Task: estimate the r2SCAN + Landauer transport result for the Cl-containing (21-31) twin boundary (TB) in HCP Ru (dopant on Ru site, 3.21 dopant atoms/nm²) (remark: this method missed its lab check on pure metals' clean boundaries; may not be converged).
Answer: Δγ_GB (specific resistance change from the clean GB) 0.187 fΩ m², RA product 0.954 fΩ m², average probability of electron reflection 59.1 % and Landauer conductance divided by cross-sectional area 0.6192 ×10¹⁵ S/m²

Q: What does PBEsol + Landauer transport give for Mg solute at the Σ9 (114)[1-10] STGB in bcc W (dopant on W site, 1.17 dopant atoms/nm²) (remark: the same calculation in r2SCAN missed its lab check on pure metals' clean boundaries; may not be converged)?
A: The Δγ_GB (specific resistance change from the clean GB) is 0.040 fΩ m², the RA product is 1.26 fΩ m², the average probability of electron reflection is 54.7 % and the Landauer conductance divided by cross-sectional area is 0.4323 ×10¹⁵ S/m².

Task: estimate the PBEsol + Landauer transport result for Ti at the Σ7 (321)[-111] symmetric tilt grain boundary in fcc Ir (substituting for Ir, 1.21 solute atoms per nm²) (remark: the same calculation in r2SCAN missed its lab check on pure metals' clean boundaries; the solute hardly binds there; the solute's site lies off the boundary plane; may not be converged).
Answer: Δγ_GB (specific resistance change from the clean GB) 0.037 fΩ m², RA product 0.761 fΩ m², average probability of electron reflection 60.6 % and Landauer conductance divided by cross-sectional area 0.7962 ×10¹⁵ S/m²

Task: estimate the PBEsol + Landauer transport result for substitutional Ni (on Si) at the (131) twin interface in Strukturbericht C54 TiSi2 (areal solute density 2.74 atoms/nm², lattice parameters ordered a < b < c) (remark: the same calculation in r2SCAN missed its lab check on pure metals' clean boundaries; may not be converged).
Answer: Δγ_GB (specific resistance change from the clean GB) 0.010 fΩ m², RA product 1.93 fΩ m², average probability of electron reflection 54.7 % and Landauer conductance divided by cross-sectional area 0.2825 ×10¹⁵ S/m²

Q: What does PBEsol + Landauer transport give for H at the Σ9 (114)[1-10] symmetric tilt grain boundary in fcc Rh (interstitial impurity, 3.26 impurity atoms per nm²) (remark: the same calculation in r2SCAN missed its lab check on pure metals' clean boundaries; may not be converged; the boundary changed form in its last relaxation)?
A: The Δγ_GB (specific resistance change from the clean GB) is 0.032 fΩ m², the RA product is 0.450 fΩ m², the average probability of electron reflection is 51.5 % and the Landauer conductance divided by cross-sectional area is 1.143 ×10¹⁵ S/m².